DFT results

When one Zn dopant at a first-layer Mo lattice site of the Mo(100) slab is calculated with rev-vdW-DF2 (remark: this method missed its lab check on pure metals), the E_f(Zn_Mo) with respect to solid Zn and Mo is -1.17 eV and the energy of segregation from the corresponding site 4.6 Å deep to this site (negative if favorable) is -2.04 eV.
When an isolated pair of neutral B and Pd atoms (lowest electronic state found, the interaction energy over the bare nuclei's repulsion) is calculated with scalar-relativistic r2SCAN (remark: not checked against measurements), the screening function at r = 0.4 Å is 0.109, the screening function at r = 0.45 Å is 0.0887, the screening function at r = 0.5 Å is 0.0733, the screening function at r = 0.6 Å is 0.0510, the screening function at r = 0.7 Å is 0.0346 and the screening function at r = 0.8 Å is 0.0222.
When the polar Pca2₁ phase of Hf0.5Zr0.5O2 with 6.25 cat.% Ti ((111) film, biaxial strain ε = +3%, one quasi-random cation arrangement in a Hf15Zr15Ti2O64 cell) is calculated with r2SCAN+rVV10 (remark: not checked against measurements), the average high-frequency dielectric constant ε∞ is 4.94.
We ran HSE06 on aluminum substituting for gallium near the interface of amorphous Al2O3 on amorphous InGaZnO4 (d_int = 6.3 Å (in a-InGaZnO4, from interface #1)) (remark: one site in one model; shallow levels aren't counted) and found that its equilibrium charge state over the entire bandgap of amorphous InGaZnO4 is 0.00 e.
We ran ωB97M-V/SMD//B3LYP-D4 on the aqueous cleavage of the Sb-O bond of Sb(OH)2-OSb(OH)2 (a cluster model of the native oxide of a III-V compound of Sb) by HF2⁻ (associative pathway, 3 additional explicit waters, etchant concentration 1 mol/L) (remark: this method missed its lab check; the change with temperature is unreliable) and found that its Gibbs energy of activation at 80 °C taken as the largest increase from the reactants or any preceding minimum is 46.1 kJ/mol and its log10(k_Eyring/s⁻¹) per bond at 80 °C with 1 mol/L etchant is 6.0.
We ran HSE06 ΔSCF on an O atom (bonded to 4 Hf at 2.15 to 2.24 Å; 5.1 Å into the amorphous HfO2 from the interface) in a stack of amorphous HfO2/amorphous In2O3 heterostructure (remark: atoms' shifts narrowly missed their lab check; one small model of the interface; includes this model's interface dipole) and found that its oxygen 1s binding energy minus its average over the interior of the amorphous In2O3 layer is 0.19 eV.
When a Zn atom (bonded to 4 O; 3.71 Å from the defect) at interstitial H (charge -1; as a hydroxyl; nearest metals Zn at 2.2 Å, Zn at 2.4 Å, Zn at 2.4 Å, Zn at 2.4 Å and Zn at 2.4 Å) in a-InZnO (In:Zn = 1:3) is calculated with r2SCAN (remark: such values missed their lab check; a learned potential made the glass; it may ionize in a larger cell; metals trap two of the electrons, and in HSE06 such forms are almost never as stable as charge +1), the QCC C_Q for Zn-67 is 13.8 MHz and the EFG asymmetry parameter η is 0.21.
When Si(OEt)4 adsorbed on fluorinated monoclinic ZrO2(-111), with 18.0 F per nm² (coverage 0.75 per nm², intact) is calculated with r2SCAN+rVV10 (remark: the surface is metastable, as it has a lower form; a bond of the surface opens), the adsorption-induced deformation energy of the surface is 1.98 eV, the energy cost of distorting the adsorbate from its free geometry to its adsorbed geometry is 0.52 eV, the interaction term of the adsorption energy, with adsorbate and surface in their deformed geometries is -4.12 eV and the nonlocal vdW term of the adsorption energy is -0.34 eV.
We ran LC-ωPBE-D3(BJ)/SMD//B3LYP-D4 on aqueous-phase P–F hydrolysis of [PH(O)2–F]⁻ with H3O⁺ acting as the acid (associative pathway, 3 additional explicit waters, etchant concentration 1 mol/L) (remark: this method missed its lab check; the change with temperature is unreliable; probably too high, as the hydronium must stay beside the bond) and found that its log10(k_Eyring/s⁻¹) per bond at 80 °C with 1 mol/L etchant is -1.8 and its log10(k_Eyring/s⁻¹) per bond at 160 °C with 1 mol/L etchant is -0.9.
We ran PBEsol on beta′-AgZn [Pm-3m] (remark: not checked against measurements) and found that its dimensionless electron–phonon coupling λel-ph is 0.371, its transport EPC constant λtr is 0.414 and its ωln (log-averaged phonon frequency) is 9.10 meV.
We ran r2SCAN-D4//ωB97X-D3(BJ) on the gas-phase dissociative ionization e⁻ + ScHCl2 → ScCl2⁺ + H + 2 e⁻ (remark: not checked against measurements) and found that its reaction threshold energy from thermochemistry at 0 K is 9.91 eV.
We ran G0W0@r2SCAN + r2SCAN relaxation energies on a Sr-for-Si substitution (Sr(Si)) in zincblende GeSi (remark: a charge may not be stable; not converged with the cell's size; not checked against measurements) and found that its (−/2−) double acceptor level above the valence band is 0.97 eV.
When the etch step *Hf + *OH + HI(g) → *Hf-I + H2O(g) (HI turning OH into H2O) on hydroxylated m-HfO2(-111) (2.3 terminal OH/nm², 2.3 bridging OH/nm², 2.3 H2O/nm²) (periodic surface cell, 1.31 nm² in area) is calculated with r2SCAN+rVV10, the bond distance of the new Hf–I bond in the final state is 3.05 Å.
When a C atom (bonded to O and 3 C; one of 2 alike) of gaseous bis(1-dimethylamino-2-methyl-2-propoxo)tin (Sn(dmamp)2) (isolated gas-phase molecule) is calculated with RPBE ΔSCF on r2SCAN+rVV10 geometries, the C 1s XPS binding energy on the vacuum scale with single-line experimental calibration is 291.05 eV and the carbon 1s core-electron binding energy shift (ΔCEBE) from C bonded to 4 H in gaseous CH4 is 0.21 eV.
We ran PBEsol on the band of the rock of SiH3 bonded to C (mixed with the motion of the slab's own bonds; the lower in wavenumber of 2 such; one mode per cell) at the reacting site after the step SiH4(g) → SiH3* + H* (at two bonded surface atoms (bare Si and bare C)) on SiC(11-20) (4H polytype, otherwise H-capped) (computational cell 1.1 nm² in area) (remark: not checked against measurements; the product may have lower forms; less sure, as it couples to atoms that were held) and found that its integrated IR absorption intensity per cell, polarised along the surface normal is 0.9 km/mol.
When the aqueous cleavage of the Si-O bond of Si(OH)2(O⁻)-OSiH3 (a cluster model of SiO2 in an alkali) by HF with H3O⁺ (3 extra explicit H2O, [preassociated etchant] = 1 M, associative mechanism) is calculated with ωB97M-V/C-PCM//B3LYP-D4 (remark: this method missed its lab check), the Gibbs energy change ΔG for forming the prereaction complex from the separated reactants at 25 °C is -106.7 kJ/mol, the Gibbs free energy of the first transition state (Si-F bond formation) relative to the separated reactants at 25 °C is -69.4 kJ/mol, the free-energy difference at 25 °C (first intermediate, an adduct, minus separated reactants) is -93.5 kJ/mol, the ΔG(separated reactants → TS2) at 25 °C (H transfer) is -90.1 kJ/mol, the G_rel of intermediate 2 (adduct, 25 °C, reference: reactants at infinite separation) is -92.5 kJ/mol and the Gibbs free energy of the product complex relative to the separated reactants at 25 °C is -126.7 kJ/mol.
When an In atom (bonded to 6 O at 2.12 to 2.43 Å) in In-Ga-Zn oxide (amorphous, 4:2:3 metal atomic ratio) (pristine structure from quench run 6) is calculated with r2SCAN (remark: such values missed their lab check, which had only other elements; a learned potential made the glass; the sign means little, as η is near 1), the quadrupole coupling constant C_Q of ¹¹⁵In is -155 MHz and the EFG asymmetry parameter η is 0.95.
We ran PBEsol ΔSCF on r2SCAN+rVV10 geometries on a C atom (in C6H20InN3; bonded to 3 H and N; 1.5 Å above the adsorbate-free surface's top heavy atom; one of 5 alike) of reacted In(NMe2)3 (turned into C6H20InN3 (with H2 from the slab, on O)) on low-cristobalite SiO2 (101) facet terminated by single silanols at 4.9/nm² (coverage 0.61 × 10¹⁴ cm⁻²) (remark: its lab check passed, but had no case like this; other products may be lower) and found that its binding energy Eb of the carbon 1s level with respect to the vacuum level of the surface without adsorbates (calibrated to one measured line) is 292.00 eV.
We ran rev-vdW-DF2//r2SCAN+rVV10 on the reaction Br(g) → Br(surface) on Br-adsorbed NiSi(010) (14.2 atoms/nm² on the bare surface, Pnma setting with b shortest) (periodic surface cell, 1.13 nm² in area) (remark: not checked against measurements; a rebuilt layer, which a real surface needn't reach; the starting surface has a lower form) and found that its mean energy change of the reaction on going from zero to this coverage is -2.51 eV.
We ran HISS on Si dangling bond back-bonded to one Ge, one O and one Si near the interface of HfO2/SiO2 on Si0.75Ge0.25(001) pseudomorphically strained to Si (0.6 Å into the Si0.75Ge0.25 from interface 1, the upper (001) face of Si0.75Ge0.25 against SiO2, total charge 0, reaction: Si• + NH3 → Si-NH2 + H) (remark: one path at one site in one model; the bonds that change differ from those named; the released atom ends up bonded, not free; not checked against measurements) and found that its ΔETS vs. DB⁰ + NH3(g) is 0.67 eV.
We ran PBEsol on wurtzite AlN alloyed with Sc at 16.7% of cation sites, where Sc-containing and Sc-free basal cation planes alternate (single-domain configuration, supercell of Al40Sc8N48, σij = 0 for all components) and found that its elastic stiffness constant C11 is 330 GPa, its elastic stiffness constant C12 is 139 GPa, its elastic stiffness constant C13 is 122 GPa, its elastic stiffness constant C33 is 273 GPa and its elastic stiffness constant C44 is 98 GPa.
When GaMe3 adsorbed on bare TiN(111), ending in Ti (coverage 1.08 per nm², reacted: split into GaCH3 (on Ti) and 2 × CH3 (on Ti), 2 Ga-C bonds opened) is calculated with r2SCAN+rVV10 (remark: this method missed its lab check; the slab's magnetism is unchecked; the slab's magnetism is probably much exaggerated; other products may be lower), the reactive adsorption energy E_ads vs. gas-phase adsorbate (more negative = stronger binding) is -5.14 eV.
When an extra Cu atom in amorphous La2Hf2O7 (charge +1, mean over cells) is calculated with r2SCAN+rVV10 on r2SCAN geometries (remark: not checked against measurements; a learned potential made the glass), the overall barrier to travel 10 Å from the most stable position is 1.73 eV.
When an N atom (bonded to 3 Si at 1.72 to 1.76 Å; 1.5 Å into the amorphous Si3N4 from the interface at the N face (000-1) of GaN) in a stack of polar-oriented GaN with Si3N4 overlayers is calculated with HSE06 (remark: one small model of the interface), the N IAO charge (ground state) is -1.09 e.